Simulation summary

CsYCuCl₅ (C2/c)
functional: r2SCAN+rVV10
E_f: -2.08 eV/atom

La₅IrSi₂ (Pnma)
functional: r2SCAN meta-GGA
E_f: -0.74 eV/atom

Hf₃Ni₆P₅ (Pmmn)
functional: r2SCAN meta-GGA
E_f: -0.95 eV/atom

C₁₂H₁₂Cl₃FN₄O₃S (P1)
functional: r2SCAN+rVV10
E_f: -0.35 eV/atom

Ti2NbRh2Al5 (P4/mbm)
functional: r2SCAN meta-GGA
E_f: -0.69 eV/atom

Y₅SbS₄ (Immm)
functional: r2SCAN meta-GGA
E_f: -2.04 eV/atom

Ag₃NiSb₃S₈ (R3̄m)
functional: r2SCAN meta-GGA
E_f: -0.22 eV/atom

C10H8CoN14 (C2/c)
functional: r2SCAN+rVV10
E_f: 0.12 eV/atom